Computed values

Q: What does r²SCAN+rVV10 give for a free-standing ZrO2 slab (parent phase: antipolar orthorhombic Pbca, orientation: (001), cation layers: 6) (indices based on a 10.1 × 5.3 × 5.1 Å unit cell, -3% in-plane biaxial strain, no adsorbates) (remark: this method missed its lab check)?
A: The interlayer relaxation between cation layers 1 and 2 relative to the bulk (numbered from the surface, averaged over both faces) is -1.1 %, the interlayer relaxation between cation layers 2 and 3 relative to the bulk (numbered from the surface, averaged over both faces) is 0.0 % and the interlayer relaxation between cation layers 3 and 4 relative to the bulk (numbered from the surface, averaged over both faces) is -0.1 %.

Task: estimate the r²SCAN+rVV10 result for an unsupported (101) nanosheet comprising 5 cationic layers of t-Hf0.5Zr0.5O2 (P42/nmc) (indexing cell: 3.6 × 3.6 × 5.2 Å, cation order: alternating Hf/Zr planes, NH3 coverage: 1 per 45 Å² cell on each face) (remark: not checked against measurements; it may have no barrier to the lower form; sensitive to the arrangement of H; only metastable).
Answer: (d_1,2 − d_bulk)/d_bulk for cation planes numbered from the face with higher E_vac -0.7 %, (d_2,3 − d_bulk)/d_bulk for cation planes numbered from the face with higher E_vac 0.1 %, (d_3,4 − d_bulk)/d_bulk for cation planes numbered from the face with higher E_vac -0.2 % and (d_4,5 − d_bulk)/d_bulk for cation planes numbered from the face with higher E_vac -0.7 %

Q: What does r²SCAN+rVV10 give for an M-phase (P21/c) HfO2 (100) film with 6 layers of metal ions and vacuum on both sides (per face and per 27 Å² cell: 1 O exchanged, each for 2 F) (remark: not checked against measurements)?
A: The interlayer relaxation between cation layers 1 and 2 relative to the bulk (numbered from the surface, averaged over both faces) is 1.0 %, the interlayer relaxation between cation layers 2 and 3 relative to the bulk (numbered from the surface, averaged over both faces) is 0.1 % and the interlayer relaxation between cation layers 3 and 4 relative to the bulk (numbered from the surface, averaged over both faces) is -0.2 %.

Q: What does r²SCAN+rVV10 give for the 10-cation-layer rutile (P42/mnm) TiO2(001) slab in vacuum (bare slab subjected to a biaxial strain of -2%) (remark: this method missed its lab check)?
A: The (d_1,2 − d_bulk)/d_bulk for cation planes numbered from the face with higher E_vac is -45.1 %, the (d_2,3 − d_bulk)/d_bulk for cation planes numbered from the face with higher E_vac is 39.6 %, the (d_3,4 − d_bulk)/d_bulk for cation planes numbered from the face with higher E_vac is -28.2 %, the (d_4,5 − d_bulk)/d_bulk for cation planes numbered from the face with higher E_vac is 27.1 %, the (d_5,6 − d_bulk)/d_bulk for cation planes numbered from the face with higher E_vac is -23.9 % and the (d_6,7 − d_bulk)/d_bulk for cation planes numbered from the face with higher E_vac is 27.1 %.